PdTe4 in Pmna by r²SCAN+rVV10 -> calculated density 7.26 g/cm3, formation energy with respect to competing phases 68 meV per atom, crystal binding energy relative to isolated atoms 3.01 eV per atom, total DOS at the Fermi energy 0.38 per eV per atom
Sc3Rh4Al in R-3m by DFT-r2SCAN -> calculated density 7.60 g/cm3, formation energy with respect to competing phases 21 meV per atom, crystal binding energy relative to isolated atoms 5.78 eV per atom, total DOS at the Fermi energy 0.18 per eV per atom
Mo$_{3}$Se$_{3}$Br in R-3 by r²SCAN+rVV10 -> calculated density 6.49 g/cm3, formation energy with respect to competing phases 12 meV per atom, crystal binding energy relative to isolated atoms 4.59 eV per atom, total DOS at the Fermi energy 0.45 per eV per atom
In$_{2}$Hg$_{4}$O$_{7}$ in P6$_{3}$/mmc by DFT-r2SCAN -> calculated density 9.16 g/cm3, formation energy with respect to competing phases 166 meV per atom, crystal binding energy relative to isolated atoms 2.84 eV per atom, total DOS at the Fermi energy 0.09 per eV per atom
Ni2VAl in Fm-3m by DFT-r2SCAN -> calculated density 6.84 g/cm3, formation energy with respect to competing phases 39 meV per atom, crystal binding energy relative to isolated atoms 4.78 eV per atom, total DOS at the Fermi energy 0.76 per eV per atom
Hf$_{8}$C$_{2}$N$_{3}$ in C2/m by DFT-r2SCAN -> calculated density 13.10 g/cm3, formation energy with respect to competing phases 90 meV per atom, crystal binding energy relative to isolated atoms 7.40 eV per atom, total DOS at the Fermi energy 0.37 per eV per atom
Ga$_{8}$CuSc$_{2}$ in P4/mmm by DFT-r2SCAN -> calculated density 6.42 g/cm3, formation energy with respect to competing phases 18 meV per atom, crystal binding energy relative to isolated atoms 3.53 eV per atom, total DOS at the Fermi energy 0.34 per eV per atom
Al$_{2}$Mg$_{2}$Se$_{5}$ in P-3m1 by rev-vdW-DF2 -> calculated density 3.91 g/cm3, formation energy with respect to competing phases 20 meV per atom
B2 CaCd in Pm-3m by r²SCAN+rVV10 -> calculated density 4.64 g/cm3, formation energy with respect to competing phases -40 meV per atom, crystal binding energy relative to isolated atoms 2.14 eV per atom, total DOS at the Fermi energy 0.58 per eV per atom
Cs6MgS4 in P63mc by r²SCAN+rVV10 -> calculated density 3.87 g/cm3, formation energy with respect to competing phases -9 meV per atom, crystal binding energy relative to isolated atoms 3.12 eV per atom
SnAlNi$_{14}$ in P4/mmm by DFT-r2SCAN -> calculated density 8.97 g/cm3, formation energy with respect to competing phases 44 meV per atom, crystal binding energy relative to isolated atoms 4.60 eV per atom, total DOS at the Fermi energy 1.08 per eV per atom
Ni$_{3}$Mo$_{2}$O$_{11}$Te in C2/m by r²SCAN+U -> calculated density 5.40 g/cm3, formation energy with respect to competing phases -4 meV per atom
As2OS2 in P4/nmm by HSE06+D3 -> calculated density 4.80 g/cm3, formation energy with respect to competing phases 241 meV per atom
Zn$_{4}$NaSb$_{3}$ in P6$_{3}$/mmc by DFT-PBEsol -> calculated density 5.58 g/cm3, formation energy with respect to competing phases 32 meV per atom, total DOS at the Fermi energy 0.05 per eV per atom
Al$_{12}$Fe$_{7}$ in P-1 by DFT-r2SCAN -> calculated density 4.61 g/cm3, formation energy with respect to competing phases 23 meV per atom, crystal binding energy relative to isolated atoms 4.22 eV per atom, total DOS at the Fermi energy 0.38 per eV per atom
In$_{2}$Cu$_{2}$Te$_{3}$S in C2 by r²SCAN+rVV10 -> calculated density 5.85 g/cm3, formation energy with respect to competing phases 20 meV per atom, crystal binding energy relative to isolated atoms 3.39 eV per atom